When the (010) surface of RbNa4I5 in C2/m (6.9 Å film) is calculated with DFT (LDA), the calculated bandgap energy is 2.92 eV. We ran DFT (r2SCAN) on a neutral Ba interstitial (Baᵢ) in Al1 Au4 Ba2 Ge3 in P4̄m2 (vs. pure elements, 30 atoms/cell) and found that its defect formation enthalpy ΔHf is 2.68 eV. When Cu1 O1 in P4₂/mmc is calculated with optB86b-vdW, the density of electronic states g(E) within roughly 0.4 eV on either side of the Fermi level is 0.575 states/eV per atom. We ran DFT (r2SCAN) on Cl1 I1 O1 Pb2 in C2/m and found that its lattice constant a is 6.264 Å, its unit-cell edge length b is 13.48 Å and its c-axis length is 6.631 Å.